{"formula": "(010) 180° domain wall in orthorhombic Pca21 HfO2", "case": "with the tetragonal pattern kept and the polar layers in register", "xc": "HSE06 on r2SCAN+rVV10 geometries", "remark": "not checked against measurements", "wall energy [mJ/m²]": 365.2, "barrier for the whole wall to move one step (with oxygen crossing the cation plane) [mJ/m²]": 557.6}